Simulation summary

reaction TiCpCl3* → TiCpCl2* + Cl* on Al-terminated γ-TiAl(110); RPBE//rev-vdW-DF2 (remark: may include the slab's own magnetism; only an estimate, as no saddle converged); activation energy from the adsorbed reactant: 0.37 eV; TS energy vs. gas-phase reactant: 0.15 eV
Al(CH2CHCH2)(CH3)* dissociation into Al(CH2CHCH2)* and CH3* on the Al/Ni-terminated NiAl(110) surface; optB88-vdW//rev-vdW-DF2 (remark: the same calculation in rev-vdW-DF2 missed its lab check); activation energy from the adsorbed reactant: 0.70 eV
loss of the CH2C(CH)CH2 ligand from adsorbed Ru(CH2C(CH)CH2)(CO)3, giving Ru(CO)3* + CH2C(CH)CH2*, on Ru(0001); RPBE//rev-vdW-DF2 (remark: a ligand is bound by another atom than usual; only an estimate, as no saddle converged); activation energy from the adsorbed reactant: 0.17 eV
the reaction MoOCl4* → MoOCl3* + Cl* on Mo(110) precovered with 3.6 C2H5 per nm², 1.12 nm² cell; RPBE//rev-vdW-DF2 (remark: the layer rearranges into a higher form than its reference, and a lower one may exist; an adsorbed state may be short-lived; it may split as it lands; the top lies below the separated reactants or products); activation energy from the adsorbed reactant: -0.01 eV
elementary step CH3NH2* + * → CH3* + NH2* on Si-terminated CoSi2(111); RPBE//rev-vdW-DF2; activation energy from the adsorbed reactant: 1.87 eV; TS energy vs. gas-phase reactant: 1.29 eV
formation of Mo(NH2)(HF)F4* from Mo(NH3)F5* on the Mo/N-terminated (001) surface of β-Mo2N; RPBE//rev-vdW-DF2 (remark: a reactant or product has no intact minimum; further bonds break past the saddle); activation energy from the adsorbed reactant: 0.32 eV
reaction Ti(Cp)* → Ti(cyclo[CCHCHCHCH])* + H* on Si-terminated TiSi(210) (axes b < c < a); r2SCAN+rVV10//rev-vdW-DF2 (remark: the same calculation in rev-vdW-DF2 missed its lab check; the barrier may be too low, as DFT didn't follow the whole path); activation energy from the adsorbed reactant: 1.09 eV
fragmentation of cyclo[C(CH2CH3)(SiCl3)CHCHCHCH] into EtCp and SiCl3 (all species adsorbed) on the (100) plane of delta-phase Ni2Si (Ni termination, axes ordered b < a < c); optB88-vdW//rev-vdW-DF2 (remark: the same calculation in rev-vdW-DF2 missed its lab check; only an estimate, as no saddle converged); activation energy from the adsorbed reactant: 1.69 eV; TS energy vs. gas-phase reactant: -0.30 eV
the reaction CN* → C* + N* on Al-terminated θ-CuAl2(001); rev-vdW-DF2 (remark: this method missed its lab check; the surface itself rearranges); activation energy from the adsorbed reactant: 1.42 eV
the reaction Ti(N(CH3)2)(NH3)* → Ti(NH3)* + N(CH3)2* on N/Ti-terminated TiN(100); RPBE//rev-vdW-DF2 (remark: only an estimate, as no saddle converged; the top lies below the separated reactants or products); activation energy from the adsorbed reactant: 0.99 eV
elementary step Ti(CH3)F3* + * → TiF3* + CH3* on Al-terminated Al3Ti(110); rev-vdW-DF2 (remark: this method missed its lab check); activation energy from the adsorbed reactant: 0.93 eV
the reaction AlHCl2* → AlHCl* + Cl* on W(110); rev-vdW-DF2 (remark: this method missed its lab check); activation energy from the adsorbed reactant: 0.01 eV; TS energy vs. gas-phase reactant: -2.96 eV